Calculated properties

Within r2SCAN, In5N2As3 (Imm2) (remark: without LO-TO splitting) is found to have a top optical phonon of 535 cm-1.
CdHg3SeTe3 (Amm2) was studied in PET-OMat-S+D3(BJ) (machine-learned potential) (remark: without LO-TO splitting), where its top optical phonon equals 160 cm-1.
Within PET-OMat-S+D3(BJ) (machine-learned potential), AgPbP (R3m) (remark: without LO-TO splitting) is found to have a top optical phonon of 368 cm-1.
Ca5S4Se (I4/mmm) was studied in r2SCAN (remark: without LO-TO splitting), where its top optical phonon equals 310 cm-1.